First-principles data

PBE predicts that H3C–Si(NH)–O–Si(O)–OCH3 dimers at +2% strain has a destabilisation due to strain and steric congestion of 1.16 eV per dimer and an IE of 3.67 eV. PBE predicts that the H–Si–O–Si–H surface dimer under −1% strain has a destabilisation due to strain and steric congestion of 0.20 eV per dimer. PBE predicts that F–Si–CH2–Si–Br dimers at +1% strain has a destabilisation due to strain and steric congestion of 0.54 eV per dimer and an IE of 5.35 eV. PBE predicts that H2N–Si–CH2–Si(CH2)–H dimers has a destabilisation due to strain and steric congestion of 1.86 eV per dimer. PBE predicts that the oxygen-bridged dimer H-Si(NH)-O-Si-OH strained by +0.5% has a destabilisation due to strain and steric congestion of 0.77 eV per dimer and an IE of 4.16 eV. PBE gives the Cl-Si(O)(O)-Si-Br surface dimer a destabilisation due to strain and steric congestion of 0.93 eV per dimer and an IE of 5.53 eV. PBE gives the H2N–Si–O–Si(NH)–OH surface dimer under +0.5% strain a destabilisation due to strain and steric congestion of 0.50 eV per dimer and an IE of 3.87 eV. PBE predicts that H–Si–CH2–Si(NH)–OCH3 dimers at −1% strain has a destabilisation due to strain and steric congestion of 1.38 eV per dimer and an IE of 3.33 eV. PBE predicts that F–Si–O–Si(NH)–NH2 dimers has a destabilisation due to strain and steric congestion of 0.56 eV per dimer. PBE predicts that the HO–Si(NH)(O)–CH2–Si–H dimer under −1% strain has a destabilisation due to strain and steric congestion of 1.28 eV per dimer and an IE of 4.22 eV. PBE gives the H–Si–S–Si–Br dimer structure under +2% strain a destabilisation due to strain and steric congestion of 0.26 eV per dimer and an IE of 5.41 eV. PBE predicts that H–Si–NH–Si–Cl dimers at +1% strain has a destabilisation due to strain and steric congestion of 0.09 eV per dimer and an IE of 4.58 eV. PBE predicts that the +2% strained surface with H-Si(NH)-O-Si(O)-OCH3 dimers has a destabilisation due to strain and steric congestion of 1.19 eV per dimer and an IE of 3.94 eV. PBE gives H–Si–O–Si–OH dimers at +1.5% strain a destabilisation due to strain and steric congestion of -0.14 eV per dimer and an IE of 4.50 eV. PBE predicts that the Cl–Si(O)–Si–NH2 dimer structure subjected to +0.72% strain has a destabilisation due to strain and steric congestion of 0.90 eV per dimer and an IE of 4.87 eV. PBE gives H2N–Si–O–Si–OH dimers at +0.5% strain a destabilisation due to strain and steric congestion of -0.29 eV per dimer.